[LDA] trigonal NbMo2S3Se3 (P3m1): DOS within ~0.2 eV of E_F = 0.310 states/eV per atom
[r2SCAN] Ru2Co3Ag3 (Pmm2): DOS within ~0.2 eV of E_F = 0.544 states/eV per atom, spin polarization near E_F = -42.48 %, largest local magnetic moment (spin contribution) = 2.034 Bohr magnetons
[vdW-DF-cx] cubic In-Bi compound In2Bi (Fm-3m): DOS within ~0.2 eV of E_F = 0.736 states/eV per atom
[WC] CaF2-type FeSi2, (111) biaxial strain, ε_∥ = +1.5%, ε_⊥ = 0: DOS within ~0.2 eV of E_F = 0.886 states/eV per atom, mean Fermi speed = 3.991 10⁵ m/s
[vdW-DF2] orthorhombic Cr-Mn-Ir compound CrMn2Ir3 (Amm2): DOS within ~0.2 eV of E_F = 0.900 states/eV per atom
[r2SCAN] tetragonal CoPd5Si3 (cobalt palladium silicide) (I-4m2): DOS within ~0.2 eV of E_F = 0.336 states/eV per atom, G_VRH = 59.69 GPa, E_Hill = 161.3 GPa, C11 = 261.2 GPa, C12 = 154.6 GPa, C13 = 125.2 GPa
[r2SCAN] tetragonal Hf-Ir-In compound HfIr5In4 (P4/mmm): DOS within ~0.2 eV of E_F = 0.271 states/eV per atom
[r2SCAN] trigonal Co-Ga compound Co2Ga3 (P-3m1), ε = +2% along [0001], all other strain components zero: DOS within ~0.2 eV of E_F = 0.821 states/eV per atom, strain energy = 4.859 meV/atom, axial stress under uniaxial loading (tensile positive) = 6.029 GPa
[PBEsol] orthorhombic Mn-Fe compound MnFe (Cmme): DOS within ~0.2 eV of E_F = 1.418 states/eV per atom, mean Fermi speed = 2.418 10⁵ m/s, spin polarization near E_F = 44.29 %, largest local magnetic moment (spin contribution) = 2.137 Bohr magnetons
[TASK] Ce2CuRuSi2 (P-4m2), +1.5% biaxial strain in the (001) plane: DOS within ~0.2 eV of E_F = 1.272 states/eV per atom, spin polarization near E_F = 61.91 %, largest local magnetic moment (spin contribution) = 0.952 Bohr magnetons
[LDA] rhombohedral AgTlO2 (silver thallium oxide) (R-3m), biaxially strained by +2.4% in the (11-20) plane: DOS within ~0.2 eV of E_F = 0.233 states/eV per atom, mean Fermi speed = 2.401 10⁵ m/s, strain energy = 10.64 meV/atom, mean in-plane stress (negative in compression) = 4.508 GPa
[r²SCAN+SOC] orthorhombic Rh-Pt compound RhPt5 (Cmmm): DOS within ~0.2 eV of E_F = 1.650 states/eV per atom